tetragonal Zr-Nb compound ZrNb2 (P4/nmm)
functional: isotropic Eliashberg theory in r2SCAN
Tc from the isotropic Eliashberg equations using r2SCAN with any SOC correction applied: 17.4 K

Ru2VGa (Fm-3m), spin-orbit: if heavy
functional: isotropic Eliashberg theory in r2SCAN
Tc from the isotropic Eliashberg equations using r2SCAN with any SOC correction applied: 0.0 K

tetragonal platinum copper zinc hydride Pt3Cu2ZnH2 (P4/mmm), spin-orbit: if heavy
functional: Eliashberg theory (on r2SCAN's linear response, with PBEsol's spin-orbit correction)
Tc from the isotropic Eliashberg equations using r2SCAN with any SOC correction applied: 2.1 K
anisotropic Migdal–Eliashberg critical temperature Tc (r²SCAN, SOC-corrected where applicable): 8.0 K
electron-phonon mass enhancement parameter λ at the r2SCAN level, after any spin-orbit coupling correction: 0.52
α²F-weighted log-average phonon energy from r2SCAN, including any correction for SOC: 27.6 meV
Sommerfeld coefficient γ (r2SCAN, SOC-corrected where applicable): 7.00 mJ/(mol K²)
clean-limit London penetration depth (r2SCAN, with any spin-orbit correction): 40 nm

orthorhombic scandium monogermanide (ScGe) (Cmcm)
functional: isotropic Eliashberg theory in r2SCAN
Tc from the isotropic Eliashberg equations using r2SCAN with any SOC correction applied: 0.0 K

tetragonal barium ruthenium germanide BaRu2Ge2 (I4/mmm), spin-orbit: if heavy
functional: isotropic Eliashberg theory in r2SCAN
Tc from the isotropic Eliashberg equations using r2SCAN with any SOC correction applied: 0.0 K

L12 Cu3Ag
functional: isotropic Eliashberg theory in r2SCAN
Tc from the isotropic Eliashberg equations using r2SCAN with any SOC correction applied: 0.0 K

rhombohedral ScNb2MoC3H (R3m), spin-orbit: if heavy
functional: isotropic Eliashberg theory in r2SCAN
Tc from the isotropic Eliashberg equations using r2SCAN with any SOC correction applied: 16.6 K